Crystal; Symmetry; Case; Functional; Remark; Result
KHgC2N2I; Cmcm; Sr substituting for K, 1 in 6; r²SCAN; doubtful; substitution energy -0.39 eV
ZnMoO4; P2/c; Pd substituting for Zn, 1 in 4; HSE; -; "lattice constant a 4.726 Å; lattice constant b 5.817 Å; lattice constant c 4.886 Å; mean distance from the doped site to its 6 nearest neighbours 2.181 Å; change in volume per atom 1.834 %"
HfTi5N6; P4/mmm; -; r²SCAN; -; "lattice constant a 3.039 Å; lattice constant c 12.89 Å"
Ge1 N2 Sc3; P6₃/mmc, No. 194; carbon replacing nitrogen (C_N), 1/12 substitution; r²SCAN+D3(BJ)-ATM; -; density of states within about 0.4 eV of the Fermi level 0.212 states/eV per atom
Ge1 O4 Ti1; I4₁/a, No. 88; -; rSCAN; doubtful: it includes the strain energy of another functional's geometry; energy of formation -2.46 eV per atom
H-phase Ti₂AlN; -; -; GGA-PBEsol; -; density of states within about 0.4 eV of the Fermi level 0.442 states/eV per atom
Cd1 Co3 N1; Pm-3m, No. 221; oxygen replacing nitrogen (O_N), dopant: O, 25%; PBEsol+DMFT; -; "largest lasting moment of a d shell in the paramagnet 0.857 μB; largest instantaneous moment of a d shell 1.552 μB"
Au3Ag2In; Pmmn; (100) surface, 9.6 Å film; r²SCAN; -; surface energy 0.77 J/m²
Ca2 La2 Ru1; P2/m, No. 10; iridium replacing ruthenium (Ir_Ru), 1/6 substitution; MS-PBEl; doubtful: it includes the strain energy of another functional's geometry; substitution energy -0.95 eV
Cu1 Sc3; Immm, No. 71; (010) face, 4.8 Å thick; vdW-DF2; doubtful: it includes the strain energy of another functional's geometry; surface energy 0.98 J/m²
Co2 Rb1 Se2; I4/mmm, No. 139; (101) face, 11.0 Å thick; GGA-PBEsol; -; "mean distance to the nearest neighbour 2.489 Å; distance between the film's outermost nuclei 10.10 Å; shortest distance between two atoms 2.196 Å"
Hf1 Mo8 Nb2; C2/m, No. 12; lead replacing niobium (Pb_Nb), dopant: Pb, 16.7%; r²SCAN+SOC; -; density of states within about 0.4 eV of the Fermi level 0.588 states/eV per atom
Al3 Pt1 Ti2; P6₃/mmc, No. 194; -; GGA-PBEsol; -; energy of formation -0.68 eV per atom
CaAg6In6; C2/m; neutral In vacancy (site 2 of 3), 26-atom cell; LDA; -; density of states within about 0.4 eV of the Fermi level 0.370 states/eV per atom
2H-BaNiO3; P63/mmc; Cu substituting for Ni, 1 in 6; r²SCAN; -; "lattice constant a 5.653 Å; lattice constant c 4.801 Å; mean distance from the doped site to its 6 nearest neighbours 1.929 Å; change in volume per atom 0.508 %"
Cd4 Ge1 O16 Sn5; P-1, No. 2; neutral germanium self-interstitial (Geᵢ), relative to the pure elements, supercell of 26 atoms; HSE; -; defect formation energy 1.18 eV
As3 Ga5 In1 Sb3; Pmm2, No. 25; neutral vacancy on the antimony sublattice (V_Sb) (site 1 of 3), relative to the pure elements, supercell of 24 atoms; GGA-PBEsol; -; defect formation energy 1.65 eV
F1 P1 Sr1; Cmcm, No. 63; -; r²SCAN; -; density of states within about 0.4 eV of the Fermi level 0.142 states/eV per atom
Ag8 Al1; I4/mmm, No. 139; (100) face, 4.3 Å thick; AM05; doubtful; density of states within about 0.2 eV of the Fermi level 0.233 states/eV per atom
Al4 Ni1 Pt1 Ru2; P4mm, No. 99; manganese replacing ruthenium (Mn_Ru) (14-fold site), 1/8 substitution; HSE; -; "spin polarisation near the Fermi level -5.96 %; largest spin moment on one atom 4.001 μB"
Au1 Cs1 Se2 Te1; C2/c, No. 15; -; HSE; -; volume 37.2 Å³ per atom
Hf2 Mg1 O5; Cmcm, No. 63; (001) face, 10.4 Å thick; r²SCAN; -; theoretical smallest direct gap 4.377 eV
Ta1 Te3; P2₁/m, No. 11; -; PET-MAD-S 1.6+D3(BJ) (machine-learned potential); -; volume 27.3 Å³ per atom
Rh1 Ru1 Zr4; P4/mmm, No. 123; (110) face, 9.3 Å thick; HSE; -; density of states within about 0.2 eV of the Fermi level 0.711 states/eV per atom